Calculated properties

| Compound | Case | Theory | Remark | Common logarithm of the net per-site reaction rate in s⁻¹ at 150 °C, competition from other reactions ignored | Common logarithm of the net per-site reaction rate in s⁻¹ at 250 °C, competition from other reactions ignored | Common logarithm of the net per-site reaction rate in s⁻¹ at 350 °C, competition from other reactions ignored |
|---|---|---|---|---|---|---|
| non-crystalline SiO2 with 4.1 surface OH groups per square nanometer | reaction [C11H19O2]* + HfCp(NMe2)3 → NMe2* + [C11H19O2]Hf(C5H5)(NMe2)2* (HfCp(NMe2)3 = (cyclopentadienyl)tris(dimethylamido)hafnium) at a full inhibitor layer of 2,2,6,6-tetramethyl-3,5-heptanedione (enol) (bound by Hthd + OH* → C11H19O2* + H2O; 1.4 per nm²), less one molecule per cell,, lateral cell area 1.45 nm², under 10 Pa of gas | transition-state theory on r2SCAN+rVV10 | not checked against measurements; an unconfirmed saddle; one patch of a glass that a learned potential made; other bonds change too; the slab has a lower form; with estimated vibrations | -28.1 | -23.7 | -20.7 |